Q: What does r2SCAN+U shifted to the HSE06 gap give for YAcFe2O6 in Cm, monoclinic?
A: The direct absorption edge (α = 1 μm⁻¹) is 3.66 eV, the calculated excess of the optical onset over the energy gap is 0.07 eV, the direct absorption edge (α = 10 μm⁻¹) is 3.99 eV, the α_direct at λ = 589 nm is 0.00 per μm and the ideal PCE at 0.5 μm absorber thickness (direct transitions only) is 0.7 %.

Q: What does r2SCAN+rVV10 give for AuSnAs in C2, monoclinic?
A: The electronic density of states N(EF) with SO coupling is 0.014 per eV per atom.

Q: What does r²SCAN give for Sc4GaAsTe2 in P2/m?
A: The 4s-projected electron count per As site in the occupied bands is 1.6, the DOS-weighted average of E − EF over occupied As 4s states is -11.15 eV, the 4p-projected electron count per As site in the occupied bands is 4.1, the DOS-weighted average of E − EF over occupied As 4p states is -3.02 eV, the 5s-projected electron count per Te site in the occupied bands is 1.7 and the DOS-weighted average of E − EF over occupied Te 5s states is -12.10 eV.

Task: estimate the r2SCAN+rVV10 result for ordered GeSe1.5S0.5 in Cm, monoclinic.
Answer: bandgap pressure coefficient αP -230 meV/GPa, calculated bandgap volume deformation potential αV 2.72 eV, calculated logarithmic volume derivative of the minimum direct bandgap 1.58 eV and K 11.8 GPa

Task: estimate the r2SCAN shifted to the HSE06 gap result for BaY2Mo4O16 in C2/c.
Answer: refractive index in the long-wavelength limit 2.08, optical dielectric constant 4.31, n at 589 nm 2.13, long-wavelength Δn 0.023, birefringence (λ = 589 nm) 0.025 and reciprocal dispersive power 28

Task: estimate the r²SCAN result for ZnBeSe2 in Pna21.
Answer: C44 34.7 GPa, C55 33.8 GPa and C66 40.9 GPa

Task: estimate the r²SCAN result for Ba2Zn5In3 in P-4m2, tetragonal.
Answer: (ρλ)_max (worst transport axis) 29.4 ×10⁻¹⁶ Ω m² and spin polarization P of the electric current 12 %

Q: What does r2SCAN + spin-orbit coupling give for YCrCl6 in C2, monoclinic?
A: The anisotropy constant K is 0.0043 MJ/m³, the MAE is 0.0055 meV per magnetic atom and the net spin magnetization is 0.17 T.

Q: What does HSE06 give for Rb3LuF6 in C2/m?
A: The calculated direct gap Eg^dir is 8.03 eV, the calculated SOC-corrected band gap is 7.84 eV and the calculated spin-orbit-corrected direct band-gap energy is 7.84 eV.

Q: What does r²SCAN give for AgVF6 in R-3m?
A: The valence-band separation Ev1 − Ev2 is 0.00 eV.

Q: What does r²SCAN give for Bi2Mo3O10(TeO3)2 in C2/c?
A: The shear modulus μ is 34.4 GPa, the elastic modulus is 84.3 GPa, the negative ratio of transverse to axial strain is 0.23, the density ρ is 6.31 g cm⁻³, the K is 50.2 GPa and the Ranganathan–Ostoja-Starzewski anisotropy index is 0.35.

Task: estimate the r2SCAN+U shifted to the HSE06 gap result for MgCoGaO4 in P4122, tetragonal.
Answer: ordinary-ray index of refraction at a wavelength of 589 nm 2.08 and refractive index nc at 589 nm 2.07